Simulation summary

Within PBEsol on HSE06 geometries, Li<sub>Al</sub>–H<sub>i</sub> in wurtzite AlN (P6<sub>3</sub>mc, no. 186) (charge 0, spin 1/2, about Cs symmetry, nucleus: Al with 4 N at 1.87 to 1.89 Å, 1.89 Å from the atom with the most spin, mean of 2 alike) (remark: the isotropic part lacks core polarization) is found to have an a<sub>iso</sub>(²⁷Al) of -20.5 MHz and an axial part b of the aluminum-27 hyperfine interaction (A∥ = A<sub>iso</sub> + 2b) of 0.68 MHz.
Within PBEsol on HSE06 geometries, Ga<sub>Al</sub>–La<sub>Al</sub> in sapphire (Al<sub>2</sub>O<sub>3</sub>) (charge +2, spin 1, about C1 symmetry, nucleus: Al with 6 O at 1.78 to 2.24 Å, 6.63 Å from the atom with the most spin) (remark: the isotropic part lacks core polarization) is found to have an a<sub>iso</sub>(²⁷Al) of -5.73 MHz and an axial part b of the aluminum-27 hyperfine interaction (A∥ = A<sub>iso</sub> + 2b) of -0.30 MHz.